## InAlTe$_2$ (I$\bar{4}$2d)
r2SCAN+rVV10 results
density ρ: 5.01 g/cm³
formation energy with respect to competing phases: 93 meV per atom
cohesive energy of the solid: 3.21 eV per atom

## Ca2NiO4 (Pbam), temperature: 600, bands: hse06, doping: 21
Boltzmann transport with scattering in proportion to the density of states (r2SCAN's bands fitted to HSE06's, with spin-orbit coupling) results
thermoelectric power for 10²¹ electrons/cm³ at 600 K assuming a relaxation time inversely proportional to the density of states: -138 μV/K
Seebeck coefficient at 600 K and a hole concentration of 10²¹ cm⁻³ with a scattering rate proportional to the density of states: 59 μV/K

## SnGeSeS (P21/m), (001) surface
r2SCAN+rVV10 results
ionisation energy: 4.95 eV

## TaNb$_2$Mo$_3$ (P$\bar{3}$m1), spin-orbit: if heavy
the bands' velocities (r2SCAN, with PBEsol's spin-orbit correction) results
plasma frequency (r2SCAN, with any SOC correction): 7.48 eV